First-principles data

PBE0-D3(BJ) on r²SCAN+rVV10 geometries gives the reaction Si-O + H2O → Si-OH + H-O of one molecule with one Si-O bond in porous organosilicate glass (SiCOH) with two methyl groups to three Si (modelled as Si27C18O45H54) (at one 1.63 Å bond picked as typical, with the attacked Si bonded to 3 O and 1 C, and the leaving O to 2 Si at an angle of 134° to the bond) (remark: the glass is a bond-switching model) a calculated Γ-point band gap of the cell before the molecule is introduced of 7.82 eV, a calculated band gap Eg of the simulation cell (Γ point, pre-reactive complex) of 7.87 eV, a calculated transition-state band gap at Γ of 7.35 eV and a calculated Γ–Γ gap of the periodic cell in the product configuration of 7.86 eV.